Simulation summary

Within DD-PBE0 on HSE06 geometries, Al_Si–Coᵢ in silicon (charge 0, spin 1, about C3v symmetry, nucleus: Si with 4 Si at 2.35 to 2.36 Å, 4.48 Å from the atom with the most spin, mean of 6 alike) is found to have a net spin on the atom (in its Voronoi cell) of 0.011 electrons.
Within LAK on r2SCAN geometries, an O atom (bonded to 3 In and 1 Ga at 1.92 to 2.28 Å) in amorphous In-Ga-O with In:Ga = 1:1 (defect-free, quenched sample 1) (remark: such values missed their lab check; a learned potential made the glass) is found to have a quadrupole coupling C_Q of ¹⁷O of 3.78 MHz.
Within ωB97X-D3(BJ), the product complex of the gas-phase ligand exchange RhCl(PF3)2 + AlI3 → RhI(PF3)2 + AlClI2 (singlet) is found to have a Al-Cl distance (bond that the reaction forms) of 2.10 Å and a Al-Cl Mayer bond order (bond that the reaction forms) of 1.15.
Within r²SCAN, a Ga atom (neighbours O at 1.81, 1.86 and 1.97 Å; H at 1.56 Å; nearest metal Zn at 2.87 Å; 1.56 Å from the defect) at an O vacancy holding two H (charge 0; as two H on metals; the missing O was bonded to 2 Ga and 1 Zn; nearest metals Ga at 1.9 Å, Zn at 1.9 Å, Ga at 2.2 Å, Ga at 2.8 Å and In at 3.6 Å) in In-Ga-Zn oxide (amorphous, 2:1:1 metal atomic ratio) (remark: such values missed their lab check; a learned potential made the glass; includes a lasting rearrangement of the glass) is found to have a quadrupole coupling C_Q of ⁷¹Ga of 32.1 MHz and a field-gradient asymmetry η of 0.72.
Within rev-vdW-DF2//r2SCAN+rVV10, CF₂ on an a-InGaZnO₄ surface with an OH density of 6.9 nm⁻² (coverage 0.86 per nm², intact) (remark: not checked against measurements; one small patch, and a learned potential made the glass; the surface is metastable, as it has a lower form; a bond of the surface opens) is found to have an adsorption energy (negative if bound) of -2.39 eV.
Within LAK + Boltzmann transport, bcc W(110) roughened by a compact island of about half a monolayer of its own atoms (114 Å² surface cell) (remark: the same calculation in r2SCAN missed its lab check) is found to have a diffuseness 1 - p of electron scattering (share of drift momentum lost, 0 if specular) of 0.685, an added resistivity times thickness per surface of a thick film (averaged over current directions) of 11.18 μΩ cm nm, an added resistivity times thickness per surface of a thick film (current along [001]) of 14.97 μΩ cm nm and an added resistivity times thickness per surface of a thick film (current along [1-10]) of 7.36 μΩ cm nm.
Within r2SCAN+rVV10 on rescaled rev-vdW-DF2 geometries, Sb in place of one Ni atom 0.7 Å below the Si-terminated NiSi2(111) surface (Sb relaxes off the site) (remark: the same calculation in rev-vdW-DF2 missed its lab check on pure metals) is found to have a substitution energy (Sb taken from gaseous SbH3 minus 3/2 H2, Ni returned to ferromagnetic solid Ni) of -0.10 eV.
Within optB88-vdW//rev-vdW-DF2, CHCHC adspecies on the Si termination of TaSi₂(101̄2) (remark: the same calculation in rev-vdW-DF2 missed its lab check; the surface itself rearranges) is found to have a formation energy (against CH4(g) and H2(g)) of 2.55 eV.
Within ωB97X-D3(BJ), gaseous TiBr2⁺ (doublet, cation of: titanium dibromide) is found to have a zero-point energy of 0.055 eV.
HfO₂ (Pca2₁) doped with Ti at 12.5% of the cation sublattice (stress-free, one quasi-random Hf28Ti4O64 cell, single domain, axis 1 the long one and 3 along the polarization as counted from fluorite) was studied in DFT-LDA (remark: not checked against measurements; functionals disagree widely), where its piezoelectric constant e33 equals -1.57 C/m².
Within r2SCAN molecular dynamics, a recoiling Ge atom in SiGe (F-43m) (bonded to 4 Si, 144-atom cell at 0 K, kicked about 3° off [100], 52° from pointing at a bonded neighbour, on a line that passes 1.8 Å from the Si atom 4.2 Å ahead, one trajectory after a recoil of 17.2 eV) is found to have a potential energy over the perfect crystal's (at 58.97 fs) of 9.87 eV, a potential energy over the perfect crystal's (at 91.11 fs) of 12.64 eV, a potential energy over the perfect crystal's (at 135.39 fs) of 14.87 eV, a potential energy over the perfect crystal's (at 199.98 fs) of 12.85 eV, a potential energy over the perfect crystal's (at 297.82 fs) of 11.49 eV and a potential energy over the perfect crystal's (at 446.87 fs) of 10.98 eV.
Within transition-state theory on HSE06-D3(BJ)//r2SCAN+rVV10, the reaction O-H* + RuCpEt(CO)2 → O-RuEt(CO)2* + CpH (RuCpEt(CO)2 = dicarbonyl(cyclopentadienyl)(ethyl)ruthenium) on amorphous HfO2 with 6.7 OH per nm² (1.19 nm² cell, gas at 10 Pa) (remark: not checked against measurements; one patch of a glass that a learned potential made) is found to have a Arrhenius activation energy of desorption of the gaseous product (250 °C) of 0.62 eV and a log10 of the rate constant of desorption of the gaseous product in s⁻¹ (250 °C) of 11.4.
Within HSE06-D3(BJ)//r2SCAN+rVV10 with a ωB97M-V cluster correction, the etch step (*O)SiF3 + SF4(g) → *OSF3 + SiF4(g) (SF4 breaking the last Si-O back bond; once the site has reacted with 2 HF) on OH-terminated amorphous SiO₂ (4.1 OH nm⁻²) (at the Si that starts bonded to F at 1.56, F at 1.57, F at 1.57 and O at 1.60 Å, whose 1.60 Å bond breaks, 1.45 nm² cell) (remark: not checked against measurements; one patch of a glass that a learned potential made; one site of one small amorphous model; the surface is metastable, as it has a lower form) is found to have an adsorption energy before reaction (negative if bound) of -0.43 eV, a reaction energy (from the separated reactants to the separated products) of 0.39 eV and a reaction energy (from the separated reactants to the adsorbed products, before desorption) of -0.02 eV.
Within PBEsol ΔSCF on r2SCAN+rVV10 geometries, a Ti atom (bonded to 4 I, and to Ni of the surface) of intact adsorbed TiI4 on bare (110) face of NiAl (coverage 1.08 per nm²) (remark: not checked against measurements; at best metastable, as a reacted form is lower; less sure for a transition metal in a compound) is found to have a core-level Ti 2p3/2 binding-energy shift (relative to Ti bonded to 4 I in gaseous titanium tetraiodide, after adding the adsorbate-free surface's work function) of -3.40 eV.
Within PBE0-D3(BJ)//ωB97X-D3(BJ), the gas-phase silylation Ru(C2H5)Cp(CO)2 + SiH4 → Ru(SiH3)Cp(CO)2 + C2H6 (remark: not checked against measurements; part of the path wasn't followed, so the barrier may be higher) is found to have an activation enthalpy at 298 K (from separated reactants, singlet path) of 137.9 kJ/mol.
Within r2SCAN+rVV10//rev-vdW-DF2, the reaction H2O* → OH* + H* on Si-terminated tetragonal MoSi2(112) precovered with 14.5 O per nm² (1.24 nm² cell) (remark: the same calculation in rev-vdW-DF2 missed its lab check on clean surfaces' barriers; the surface itself rearranges; the layer has a lower arrangement that the search missed; the barrier may be too high, as the path starts above the reactants' lowest state; the layer rearranges into a higher form than its reference, and a lower one may exist; may include a further rebuilding of the surface) is found to have an activation barrier from the adsorbed reactant of 1.40 eV.
Within rev-vdW-DF2, H2O adsorbed on Rh(211) (remark: this method missed its lab check) is found to have an adsorption energy (negative if bound) of -0.65 eV.
Within HSE, extra O atom at an interstitial site near the amorphous Al₂O₃/amorphous InGaZnO₄ interface (2.3 Å into the amorphous InGaZnO4 from interface 1, bonded to 2 O at charge +2, bonded to 2 Ga + 1 Zn at charge -2) (remark: one site in one model; the defect moves or rebonds away from this site) is found to have a net spin moment (charge state -1) of 1 μB, a length of the O atom's shortest bond, to Ga (charge state -1) of 1.825 Å, an intrinsic atomic orbital (IAO) charge of the O atom (charge state -1) of -0.92 e and a largest Hirshfeld spin of one atom, on O (charge state -1) of 0.51 μB.
Within PBE0-D3(BJ)//ωB97X-D3(BJ), gaseous InH2(tBu) (name: (tert-butyl)dihydridoindium) (remark: not checked against measurements) is found to have a vertical ionization energy of 8.36 eV, an adiabatic ionization energy of 7.38 eV, a vertical electron affinity of 0.25 eV, an adiabatic electron affinity of 0.61 eV and an anion vertical detachment energy of 1.25 eV.
the gas-phase dissociative electron attachment e⁻ + Nb(OH)2 → Nb(OH) + OH⁻ was studied in ωB97M-V//ωB97X-D3(BJ) (remark: not checked against measurements), where its thermochemical threshold energy at 0 K equals 3.81 eV.
Within PBE0-D3(BJ)/SMD//B3LYP-D4, the aqueous oxidation of the Si-H bond of Si(SiH3)3-H (a cluster model of silicon) by H2O2 with NH3 (3 further explicit waters, etchant at 1 mol/L, its parts already together, multistep oxidation) (remark: this method missed its lab check) is found to have a Gibbs energy barrier at 25 °C (largest rise from the reactants or any minimum reached first) of 109.4 kJ/mol and a log10 of the Eyring rate per bond in s⁻¹ (25 °C, 1 mol/L of preassociated etchant) of -6.4.
Within HSE06 on r2SCAN+rVV10 geometries, 2H-WSe2 (P63/mmc) with Ta on 12.5% of the W sites (2.0×10²¹ cm⁻³) (bulk layered crystal, periodic array of neutral dopants, at the undoped r2SCAN+rVV10 lattice, no spin-orbit coupling) (remark: this method missed its lab check) is found to have an optical effective mass along c (undoped host with as many holes in rigid bands) of 1.50 m_e and an optical effective mass perpendicular to c (undoped host with as many holes in rigid bands) of 0.687 m_e.
Within optB88-vdW//rev-vdW-DF2, dissociation of adsorbed SiH₂OC(CF₃)(CHC(CF₃)(O)) into adsorbed SiHOC(CF₃)(CHC(CF₃)(O)) and an adsorbed H atom on the (0001) surface of Ru (remark: not checked against measurements) is found to have a reaction energy (each species adsorbed separately) of -0.09 eV.
SiH2OC(CH3)(CHC(CH3)(O)) adsorbed on Sc/Si-terminated ScSi(010) (axes c < a < b) was studied in RPBE//rev-vdW-DF2 (remark: the same calculation in rev-vdW-DF2 missed its lab check; the program warned about an electronic state), where its formation energy (against CH4(g), H2O(g), SiH4(g) and H2(g)) equals 4.59 eV.
An ordered monolayer of the phosphonic acid C2H7O3P (R-PO(OH)2 → RPO3H* + ½ H2, R = ethyl) on (0001) face of bare cobalt (3.17 molecules per nm², 1 per cell) was studied in optB88-vdW on rev-vdW-DF2 geometries (remark: not checked against measurements), where its reaction energy per molecule (from the uncoated surface and the gas, negative if favourable) equals -1.92 eV.
Within optB88-vdW//rev-vdW-DF2, the surface reaction Ti(CH₃)Cl₃* + AlCl₂* → Ti(CH₃)Cl₂* + AlCl₃* on the Al-terminated γ-TiAl(110) surface (remark: the same calculation in rev-vdW-DF2 missed its lab check) is found to have an activation barrier from the separately adsorbed reactants of 0.37 eV.
Within HSE, V_O–V_Zr in ordered Hf₀.₅Zr₀.₅O₂ (Pc) (polar orthorhombic phase, Hf and Zr in alternate (001) planes, charge -1, spin 1/2, on the O site with 1 Hf and 2 Zr at a mean 2.11 Å, about C1 symmetry, nucleus: Zr with 7 O at 2.07 to 2.27 Å, 3.79 Å from the atom with the most spin) (remark: this charge is never the stable one; the isotropic part is numerically unsure by about 3 MHz; the isotropic part lacks core polarization) is found to have an isotropic ⁹¹Zr hyperfine coupling a of 3.13 MHz.
Within PBEsol (partly with r2SCAN force constants) + T-matrix and Boltzmann transport, Ru on B's site in zinc-blende BP (F-43m) (charge +1, no free-carrier scattering) (remark: the same calculation in r2SCAN missed its lab check on dopants that give free carriers; from a small supercell, whose images affect the defect strongly) is found to have a threshold defect concentration (lowering the lattice thermal conductivity at 300 K by 10%) of 1.1e+18 cm⁻³ and a threshold defect concentration (lowering the lattice thermal conductivity at 300 K by 50%) of 3e+19 cm⁻³.
Within r²SCAN, Cl at the Σ5 (001) twist grain boundary in fcc Cu (one solute atom per 0.64 nm²) (remark: not checked against measurements) is found to have a free-surface segregation energy from a substitutional site in bulk Cu (negative if bound) (solute at its most stable site on either fracture surface) of -3.99 eV.
free-standing 2H-WSe₂ monolayer with In at the W site was studied in HSE (remark: such values missed their lab check), where its transition level above valence band (0/-1) equals 1.20 eV, its transition level below conduction band (0/-1) equals 0.87 eV and its transition level relative to the vacuum level (0/-1) equals -4.27 eV.
Within scalar-relativistic r2SCAN, the Cu–W pair (neutral atoms, isolated) (lowest electronic state found, relative to the separate atoms) (remark: not checked against measurements) is found to have an interaction energy (0.35 Å apart) of 7595.8 eV, an interaction energy (0.4 Å apart) of 5113.7 eV, an interaction energy (0.45 Å apart) of 3568.0 eV, an interaction energy (0.5 Å apart) of 2557.7 eV, an interaction energy (0.6 Å apart) of 1363.7 eV and an interaction energy (0.7 Å apart) of 737.0 eV.
monoclinic (P21/c) Hf0.5Zr0.5O2 with Gd on 6.25% of the cation sites and compensating vacancies on 1.56% of the O sites (clamped to the polar phase's (001) plane at -1% biaxial strain, in its own lowest orientation, one quasi-random Hf15Zr15Gd2O63 cell) was studied in r²SCAN (remark: not checked against measurements), where its mean static permittivity (at fixed strain) equals 18.1, its static permittivity normal to the film (at fixed strain, with its long axis along the film's normal and its twofold axis in the film's plane) equals 15.7, its mean optical permittivity equals 4.65, its lowest principal static permittivity (at fixed strain) equals 15.4, its middle principal static permittivity (at fixed strain) equals 19.2 and its highest principal static permittivity (at fixed strain) equals 19.7.